Calculated properties

[DFT (PBEsol)] Pb6SnGeI16, sheet: ionization potential = 5.92 eV
[HSE06@PBE] α-MoTe2, two-dimensional crystal, 2 monolayers: ionization potential = 4.90 eV [experiment: MoTe2 (P63/mmc): ionisation energy 4.9 eV ((0001) face, photoemission)]
[DFT (PBEsol)] SnGe4SeTe4(11-20) surface (R3m, rhombohedral), film thickness 6.3 Å: ionization potential = 4.73 eV
[hybrid DFT (HSE06)] HgCd2S2Se (P3m1), (11-20) surface, 8.4 Å film: ionization potential = 6.28 eV
[DFT (r2SCAN)] GaAlSbAs(11-20) surface (R3m, rhombohedral), film thickness 4.2 Å: ionization potential = 5.43 eV
[RPBE] NaMoO2(11-20) surface (R-3m, rhombohedral), film thickness 5.6 Å: ionization potential = 1.62 eV
[DFT (PBEsol)] Al2SbP (R3m), (11-20) surface, 4.1 Å film: ionization potential = 5.58 eV
[DFT (PBE)] Sc2TiSiO7(010) surface (Cm, monoclinic), film thickness 4.4 Å: ionization potential = 5.29 eV
[SCAN] AlTaO4, (001) thin film, thickness ≈ 10 Å: ionization potential = 7.13 eV
[hybrid DFT (HSE06)] delafossite CuInO2(11-20) surface, film thickness 5.0 Å: ionization potential = 5.24 eV
[DFT (PBEsol)] BiSbSeTe2, neutral Te vacancy (next to 1 Bi and 2 Sb) in a sheet, 20-atom cell (remark: doubtful): ionization potential = 4.71 eV
[hybrid DFT (HSE06)] BiSbSe3 (C2/m), sheet, 1 layer: ionization potential = 6.11 eV
[DFT (PBE)] MgO, (0001) film, about 11 Å thick: ionization potential = 5.54 eV
[DFT (PBE)] PbCl2-type CaF2(001) surface, film thickness 7.0 Å: ionization potential = 8.05 eV [experiment: CaF2 (Fm-3m): ionisation energy 11.96 eV (printed as work function, counted from valence band top)]
[PBE+D3(BJ)] rhombohedral Bi2Se3, two-dimensional crystal, 2 monolayers: ionization potential = 5.58 eV
[DFT (r2SCAN)] ZrOSe (P4/nmm), (100) surface, 9.1 Å film: ionization potential = 5.49 eV